DFT results

[r2SCAN + Boltzmann transport] CuS2 (Pnnm) (remark: this method missed its lab check): phonon-limited electron mean free path at 295 K along the a axis, calculated as ρλ divided by the phonon-limited resistivity = 5.60 nm, electron mean free path in the b direction at 295 K, as the ρλ product over the electron-phonon resistivity = 5.82 nm, electron mean free path in the c direction at 295 K, as the ρλ product over the electron-phonon resistivity = 5.49 nm, electron mean free path along [100], weighted by contribution to the current, at 295 K = 5.92 nm, current-weighted electron mean free path along the b axis at 295 K = 6.06 nm, λe along c (current-weighted, T = 295 K) = 5.92 nm
[PBE0-D3(BJ)//ωB97X-D3(BJ)] gas-phase ion-pair formation e⁻ + MeOCH2CH2OMe → CH3OCH2CH2⁺ (rearranged) + OCH3⁻ + e⁻, parent molecule: 1,2-dimethoxyethane (remark: not checked against measurements): Eth (thermochemical, 0 K) = 8.00 eV
[RPBE//rev-vdW-DF2] dissociation step C2(a) → 2 C(a) on NiAl(110) with an outermost layer of Al and Ni atoms (remark: a much lower path may exist): barrier height from the adsorbed reactant to the transition state = 2.13 eV
[r2SCAN ΔSCF on r2SCAN+rVV10 geometries] surface-hydroxylated (0001) α-Al2O3 (areal density of bridging OH = 15.3 nm⁻²), surface O atom (bonded to H and 2 Al, and to Al of the adsorbate; donating 2 H bonds to O; level with the adsorbate-free surface's top heavy atom) beside intact adsorbed AlMe, areal coverage of 0.73 per square nanometer (remark: its lab check passed, but had no case like this; at best metastable, as a reacted form is lower; a bond of the surface opens): O 1s binding energy (referenced to the vacuum level of the adsorbate-free surface, calibrated to one measured line) = 535.71 eV, EB(O 1s) − EB(substrate O 1s) = 1.47 eV, initial-state O 1s chemical shift referenced to the substrate signal = 1.07 eV, screening component of the substrate-referenced oxygen 1s binding-energy shift = 0.40 eV
[HSE06 on r2SCAN geometries] In-Ga-Zn oxide (amorphous, 5:1:6 metal atomic ratio), O atom (bonded to 2 In, 1 Ga and 1 Zn; 3.16 Å from the defect) at an O vacancy holding one H (charge -1; as H on metal; the missing O was bonded to 3 In; nearest metals In at 1.9 Å, In at 2.2 Å, In at 2.4 Å, In at 2.5 Å and Ga at 3.6 Å) (remark: such values missed their lab check; a learned potential made the glass; it may ionize in a larger cell; metals trap two of the electrons, and in HSE06 such forms are almost never as stable as charge +1; includes a lasting rearrangement of the glass): ¹⁷O C_Q = -2.91 MHz
[transition-state theory on r2SCAN+rVV10] Si27C18O45H54 model of organosilicate glass (SiCOH) with a methyl-to-silicon ratio of 2:3, one HCl molecule, at one supercell's bottleneck, with a closest H–O contact of 1.91 Å and its centre 1.96 Å from the nearest atom of the empty host (remark: not checked against measurements; the glass is a bond-switching model; a lower path may be missing; uncertain by an order of magnitude or more; a real film may be far more permeable): log10 of that cell's dilute-gas permeability in mol/(m s Pa) at 200 °C = -13.8, log10 of that cell's dilute-gas permeability in mol/(m s Pa) at 400 °C = -14.1
[LC-ωPBE-D3(BJ)/SMD//B3LYP-D4] reaction of HF with Ge(SiH3)(OH)2–SiH3 (model compound for SiGe) that cleaves the Ge–Si linkage in aqueous solution, 3 added explicit waters, c(etchant) = 1 mol/L, along the associative path (remark: this method missed its lab check): Gibbs energy change ΔG for forming the prereaction complex from the separated reactants at 25 °C = 14.8 kJ mol⁻¹, ΔG(INT1, adduct) at 25 °C relative to separated reactants = 55.9 kJ mol⁻¹, ΔG_TS2 relative to the free reactants (Ge-Si breaking, T = 25 °C) = 162.8 kJ mol⁻¹, Gibbs energy of the 2nd intermediate with respect to the infinitely separated reactants at 25 °C (bond ruptured, new group attached to the centre) = 154.8 kJ mol⁻¹, product-complex free energy at 25 °C, referenced to the free reactants = -13.9 kJ mol⁻¹
[LAK on r2SCAN geometries] Ga2O3 with an amorphous structure, Ga atom (bonded to 5 O; 2.51 Å from the defect) at interstitial H (charge +1; as a hydroxyl; nearest metals Ga at 2.4 Å, Ga at 2.5 Å, Ga at 2.7 Å, Ga at 3.1 Å and Ga at 3.3 Å) (remark: such values missed their lab check; a learned potential made the glass; includes a lasting rearrangement of the glass): ⁷¹Ga quadrupole coupling constant (C_Q) = -13.7 MHz